DFT results

Task: estimate the CCSD(T)//ωB97X-D3(BJ) result for the formation of the ZrCl2⁺/F⁻ ion pair in electron collisions with free ZrFCl2 molecules (remark: not checked against measurements).
Answer: thermochemical threshold at 0 K 10.78 eV

Q: What does B2GP-PLYP-D3(BJ)//ωB97X-D3(BJ) give for the gas-phase dissociative ionization e⁻ + Co(allyl)(CO)2 → Co(allyl)(CO) + CO⁺ + 2 e⁻ (remark: not checked against measurements; the double hybrid and the other functionals disagree)?
A: The thermochemical threshold at 0 K is 16.84 eV.